Calculated properties

Crystal  Space group  Theory  Result
Ca2Ir2Si  C2/c, #15  r²SCAN  crystal density 8.11 g/cm³; energy above the convex hull of competing phases -87 meV atom⁻¹; cohesive energy E_c 5.42 eV per atom; DOS at the Fermi level 0.23 per eV per atom
CsVH3  P63/mmc  r2SCAN+rVV10  crystal density 3.60 g/cm³; energy above the convex hull of competing phases -67 meV atom⁻¹; cohesive energy E_c 2.91 eV per atom
Br3RbV  P63/mmc, #194  r2SCAN+U  crystal density 4.05 g/cm³; energy above the convex hull of competing phases -26 meV atom⁻¹
LiO5V2  Pm, #6  r²SCAN  crystal density 3.54 g/cm³; energy above the convex hull of competing phases 51 meV atom⁻¹; cohesive energy E_c 5.68 eV per atom